{"formula": "ZnNi4O8", "sg": "C2/m", "xc": "r2SCAN+U", "remark": "the magnetic order is undecided", "magnetic moment per atom [μ_B/atom]": 0.15}
{"formula": "Mn₂TeO₆", "sg": "P3̄1c, trigonal", "xc": "PBE", "magnetic moment per atom [μ_B/atom]": 0.67}
{"formula": "Tl₄Mg₃Gd", "sg": "P4/mmm, tetragonal", "xc": "r2SCAN", "magnetic moment per atom [μ_B/atom]": 0.00}
{"formula": "KAgV2O6", "sg": "C2", "xc": "r2SCAN+U", "magnetic moment per atom [μ_B/atom]": 0.00}